Task: estimate the ωB97X-D3(BJ) result for the gas-phase ligand exchange Ir(EtCp)(CO)2 + AlCl3 → IrCl(CO)2 + Al(EtCp)Cl2.
Answer: r(Ir–Cl) for the bond formed in the first product 2.23 Å, first-product Mayer bond order for the newly created Ir–Cl bond 0.98, Hirshfeld charge q(Ir) in the first product 0.11 e, Al-C distance (new bond, second product) 2.18 Å, Al–C Mayer bond order in the second product (new bond) 2.16 and Hirshfeld charge on Al in the second product 0.45 e

Q: What does ωB97X-D3(BJ) give for an intermediate complex in the gas-phase conversion of IrCl(CO)3 and SiH2Cl2 into Ir(SiHCl2)(CO)3 and HCl (singlet, Ir–Cl not yet broken, Ir–Si already formed, no other reacting bond present)?
A: The r(Ir–Cl) of the scissile bond is 2.43 Å, the Mayer bond order of the Ir–Cl bond broken in the reaction is 0.65, the r(H–Si) of the scissile bond is 2.78 Å, the Mayer bond order of the H–Si bond broken in the reaction is 0.04, the d(Ir–Si) for the bond formed by the reaction is 2.34 Å and the MBO of the Ir–Si bond that forms in the reaction is 0.80.

Q: What does ωB97X-D3(BJ) give for the gas-phase abstraction IrCl(CO)3 + SiH3 → Ir(CO)3 + SiH3Cl?
A: The distance between the Ir and Cl atoms of the reacting bond in the first reactant is 2.33 Å, the BO_Mayer(Ir–Cl) of the reacting bond in reactant 1 is 0.75 and the q_Hirshfeld(Ir) in the first reactant is 0.00 e.